Simulation summary

compound, space group, method, theoretical widest gap near the Fermi level [eV], theoretical gap between filled and empty levels [eV]
francium sodium rhodium fluoride Fr2NaRhF6, #225, vdW-DF2, 1.802, 1.802